Calculated properties

[PET-OMAD-S (machine-learned potential)] ordered Cd0.5Zn0.5S0.75Se0.25 (R3m): bulk modulus B = 63 GPa
[optB88-vdW] SrPbSn2O6 (R3): E_form = -2.07 eV atom⁻¹